{"compound": "interstitial O near the interface of orthorhombic HfO2(100) on amorphous SiO2", "system": "0.5 Å into the amorphous SiO2 from interface 1, bonded to 1 Hf + 1 O at charge +1, bonded to 1 Hf + 1 Si at charge -2", "method": "TASK", "remark": "one site in one model; the same calculation in HSE06 missed its lab check", "effective Hubbard correlation energy U of the defect at charge 0 [eV]": 0.37, "effective Hubbard correlation energy U of the defect at charge -1 [eV]": -1.14}
{"compound": "an Al vacancy near the interface of Si3N4 on the polar faces of Al0.25Ga0.75N", "system": "5.8 Å into the Al0.25Ga0.75N from interface 1, the metal face, (0001), of Al0.25Ga0.75N against Si3N4, at a site bonded to 4 N", "method": "TASK", "remark": "one site in one model; the defect moves or rebonds away from this site; a broken-symmetry spin state; the same calculation in HSE06 missed its lab check", "effective Hubbard correlation energy U of the defect at charge +2 [eV]": -1.11, "effective Hubbard correlation energy U of the defect at charge +1 [eV]": 0.58}